rev-vdW-DF2 gives magnesium silicide(10-10) surface (P-62m, #189) (6.1 Å film) (remark: doubtful: it includes the strain energy of another functional's geometry) a surface energy σ of 1.04 J/m².

SevenNet-0 (machine-learned potential) predicts that the (110) surface of Ba2EuReO6 (Fm-3m) (8.9 Å film) (remark: not the ground state) has a surface energy σ of 0.72 J/m².

EAM (force field) gives TiMo3(010) surface (Cmmm, #65) (4.5 Å film) a surface energy σ of 1.96 J/m².

PET-MAD-S 1.6 (machine-learned potential) predicts that YPdBC(100) surface (P4/nmm, #129) (7.4 Å film) has a surface energy σ of 1.81 J/m².

DFT-r2SCAN gives the (101) surface of MgZr2Au3 (P4/mmm) (11.9 Å film) a surface energy σ of 1.58 J/m².

DFT-PBEsol gives ScZrZn2(110) surface (Fm-3m, #225) (11.6 Å film) a surface energy σ of 1.60 J/m².

DFT-HSE06 predicts that Ba3Pd4Zn4(100) surface (I-43m, #217) (7.9 Å film) (remark: doubtful: it includes the strain energy of another functional's geometry) has a surface energy σ of 0.77 J/m².

BEEF-vdW predicts that nickel(10-11) surface (R-3m, #166) (10.5 Å film) (remark: doubtful: it includes the strain energy of another functional's geometry) has a surface energy σ of 2.01 J/m². Experiment gives Ni (Fm-3m) a mean surface energy of 2.28 J/m².